| Crystal | Space group | System | Functional | Result |
|---|---|---|---|---|
| tetragonal Fe₂CoPdNi₄ | P4/mmm | - | DFT (LDA) | lowest optical phonon at the zone centre (negative if imaginary) 143.8 cm⁻¹ |
| rhombohedral MgCo₄Ga₃ | R-3m | - | PET-OMat-S (machine-learned potential) | bulk modulus 155 GPa |
| tetragonal BaMgPb | P4/nmm | - | DFT-HSE06 | elastic constant C33 45.07 GPa; elastic constant C44 18.53 GPa; Poisson's ratio (Hill average) 0.215; longitudinal speed of sound in a polycrystal 3.109 km/s; transverse speed of sound in a polycrystal 1.874 km/s; elastic Debye temperature 190.0 K |
| orthorhombic Pt₂Pd₃Ni₃ | Pmmm | keeping the Fe₂Pd₃Ni₃ lattice | PBEsol+DMFT | largest lasting moment of a d shell in the paramagnet 0.417 μB; largest instantaneous moment of a d shell 1.050 μB; mass enhancement of the quasiparticles 1.732 |